Calculated properties

| Formula | Case | Method | Remark | NQCC C_Q for Ga-71 [MHz] |
|---|---|---|---|---|
| amorphous InGaZnO4 (cooled at 270 K/ps) | Ga atom (bonded to 5 O at 1.85 to 2.03 Å) (the higher in coupling of 2 such), defect-free, quenched sample 3 | LAK on r2SCAN geometries | such values missed their lab check; a learned potential made the glass; the sign means little, as η is near 1 | 11.7 |